Simulation summary

formula; space group; system; method; remark; result
monoclinic ZrO2; P21/c; Y on Zr's site, charge +1, spin 1, about C1 symmetry, nucleus: O with 3 Zr at 2.07 to 2.17 Å, 2.66 Å from the atom with the most spin; DD-PBE0 on HSE06 geometries; a lower, rearranged state exists; "isotropic hyperfine parameter a for ¹⁷O -4.68 MHz; axial component of the ¹⁷O hyperfine tensor, (A∥ − A_iso)/2 -5.54 MHz; ¹⁷O quadrupole coupling constant 0.90 MHz; ∫(ρ↑ − ρ↓) dV over the atom's Voronoi cell 0.065 electrons"
CH2 on Ir(111) with 2.5 Me-amd nm⁻² preadsorbed; -; 1.61 nm² cell, Me-amd: N,N'-dimethylacetamidinate; rev-vdW-DF2; "this method missed its lab check on clean surfaces; an adsorbed state may be short-lived; the clean surface's cell may differ in width"; ΔΔE_ads vs. clean surface (positive = weaker binding) 0.13 eV
interstitial H in amorphous In-W-Zn-O with an In:W:Zn atomic ratio of 3:1:2; -; mean across sites; HSE06 + transition-state theory with r2SCAN prefactors; "a learned potential made the glass; not checked against measurements"; "common logarithm of the proton jump frequency in s⁻¹ from one O to another over the lowest barrier, charge state +1, at 100 °C 4.2; common logarithm of the proton jump frequency in s⁻¹ from one O to another over the lowest barrier, charge state +1, at 250 °C 6.7; common logarithm of the proton jump frequency in s⁻¹ from one O to another over the lowest barrier, charge state +1, at 400 °C 8.1"
boron nitride; F-43m; recoiling N atom, coordination 4 B, 184-atom box, 0 K, recoil angle ≈3° to [-1-1-1] and 3° to a PKA-to-neighbor bond vector, impact parameter b = 0.1 Å for B 1.6 Å ahead; r2SCAN molecular dynamics; not checked against measurements; E_stored (relaxed defects, E_PKA = 106 eV) 20.23 eV
p(2×2) asymmetric-dimer reconstruction of clean Ge(100); -; "O atom (bonded to C; O-C 1.16 Å) of intact adsorbed dicobalt hexacarbonyl tert-butylacetylene, θ = 0.78 nm⁻²"; HSE06 ΔSCF on r2SCAN+rVV10 geometries; "its lab check passed, but had no case like this; partly dissociated, with a bond stretched by over 18%"; binding energy E_b of the oxygen 1s level with respect to the vacuum level of the surface without adsorbates (calibrated to one measured line) 537.08 eV
a-GaZnO (Ga:Zn = 2:1); -; "Ga atom (neighbours O at 1.81, 1.82, 1.82 and 1.85 Å; nearest metal Zn at 3.14 Å), non-defective cell, melt-quench realization 5"; r²SCAN; "not checked against measurements; a learned potential made the glass"; initial-state Ga 1s core-level binding energy shift relative to the Ga average in the defect-free film -0.30 eV
gaseous Sn(hmds)(OH); -; name: (bis(trimethylsilyl)amido)(hydroxo)tin; ωB97M-V//ωB97X-D3(BJ); -; "weight of Sn-centered 5p orbitals in the relaxed anion's excess-electron orbital 89 %; r.m.s. radius of the attached electron's orbital in the geometry-optimised anion 2.1 Å"
In-Ga-Zn oxide (amorphous, 4:1:1 metal atomic ratio); -; "Zn atom (bonded to 5 O; 3.63 Å from the defect) at an O vacancy with one H 2.6 Å away (charge -1; as H on metal; the missing O was bonded to 3 In and 1 Zn; the metals nearest to the vacant site are Ga at 1.7 Å, In at 1.7 Å, In at 2.5 Å, In at 2.9 Å and Zn at 3.2 Å)"; r²SCAN; "such values missed their lab check; a learned potential made the glass; metals trap two of the electrons, and in HSE06 such forms are almost never as stable as charge +1; the sign means little, as η is near 1"; "⁶⁷Zn quadrupolar coupling constant C_Q -16.5 MHz; asymmetry parameter η of the electric field gradient tensor 0.95"
OH adsorbed on hydroxylated MgO(111), with 13.1 bridging OH per nm²; -; coverage 1.09 per nm², intact; rev-vdW-DF2//r2SCAN+rVV10; "not checked against measurements; the gap nearly closes, so it's sensitive to the cell and method"; adsorbate binding energy E_b (more negative = stronger binding) -1.14 eV
bare Si(111), with adatoms and rest atoms (2×2); -; "C atom (in C2H4O2; bonded to 3 H and C) of reacted acetic acid (inserted into a surface Si-Si bond), coverage 0.65 per nm²"; PBEsol ΔSCF on r2SCAN+rVV10 geometries; "the real surface's full reconstruction is left out; other products may be lower"; binding energy E_b of the carbon 1s level with respect to the vacuum level of the surface without adsorbates (calibrated to one measured line) 289.01 eV
a-GaZnO (Ga:Zn = 5:1); -; "Ga atom (bonded to 4 O; 2.94 Å from the defect) at an O vacancy with one H 2.4 Å away (charge -1; as H on metal; the missing O was bonded to 2 Ga and 1 Zn; the metals nearest to the vacant site are Ga at 1.5 Å, Zn at 1.7 Å, Ga at 2.1 Å, Ga at 2.6 Å and Ga at 2.9 Å)"; r²SCAN; "such values missed their lab check; a learned potential made the glass; metals trap two of the electrons"; "⁷¹Ga quadrupolar coupling constant C_Q -20.7 MHz; asymmetry parameter η of the electric field gradient tensor 0.58"
InGaZnO4; P2/m; Mg on Zn's site next to W on In's site, Ga and Zn ordered in rows, charge +2, spin 1/2, on the In site with 6 O at a mean 2.19 Å, about C1 symmetry, nucleus: O with 1 W at 2.01 Å, 1 Zn at 2.06 Å and 2 In at 2.22 to 2.24 Å, 2.01 Å from the atom with the most spin, the lower in isotropic coupling's size of 2 such; r2SCAN on HSE06 geometries; "sensitive to the k-mesh; in a test radical the isotropic part was over 25% off the all-electron value"; "isotropic hyperfine parameter a for ¹⁷O -9.71 MHz; axial component of the ¹⁷O hyperfine tensor, (A∥ − A_iso)/2 -4.52 MHz"
beta-gallium oxide; -; H–Ca complex (H(i)–Ca(Ga)), charge +1, spin 1/2, on the Ga site with 6 O at a mean 2.00 Å, about C1 symmetry, nucleus: Ga with 6 O at 1.94 to 2.07 Å, 2.07 Å from the atom with the most spin; PBEsol on HSE06 geometries; -; "nuclear quadrupole coupling constant (NQCC) of gallium-69 11.1 MHz; ∫(ρ↑ − ρ↓) dV over the atom's Voronoi cell -0.004 electrons"
hydroxylated (0001) surface of α-Al2O3 with a bridging OH density of 15.3 nm⁻²; -; "C atom (in C6H14O3V; bonded to H, O and 2 C; one of 2 alike) of the adsorbed product of the step O-H* + VO(OiPr)3 → O-VO(OiPr)2* + iPrOH, θ = 0.73 nm⁻²"; PBEsol ΔSCF on r2SCAN+rVV10 geometries; "not checked against measurements; the product may have lower forms"; core-level C 1s binding-energy shift (relative to C bonded to H, O and 2 C in gaseous VO(OiPr)3) -0.78 eV
baddeleyite-type hafnium oxide; -; Cu–La complex (Cu(i)–La(Hf)), charge-state-specific ground-state geometry; r²SCAN; not checked against measurements; "(0/+1) CTL above the VBM 1.90 eV; pressure coefficient of the energy separation from the VBM up to the (+1/0) level -23 meV/GPa; d(E_C − E_T)/dp, +1/0 level 28 meV/GPa"
cobalt; P6_3/mmc; under uniaxial strain perpendicular to (0001), in-plane lattice parameters fixed; RPBE; -; "true stress in tension at 1.2% strain 4.23 GPa; true stress in tension at 3% strain 9.79 GPa; true stress in tension at 6% strain 17.2 GPa; true stress in tension at 9% strain 22.9 GPa"